Ba2Sn3PbTe6 (Cm) / BLYP / electron band mass: 0.19 m0
RhTeBr (P21/m), sheet, 1 layer / EV93 / electron band mass: 0.28 m0
Ga₂Mg₂S₂Se₃ (P3̄m1), 2D sheet, number of layers: 1 / TM / electron band mass: 0.16 m0
Cs2SrZn2S4 (C2/m) / GGA-PBEsol / electron band mass: 0.28 m0